Within PBE+D4, the (100) surface of In2GaNAs2 (Imm2) (3.8 Å film) (remark: doubtful: it includes the strain energy of another functional's geometry) is found to have a surface energy of 0.53 J m-2.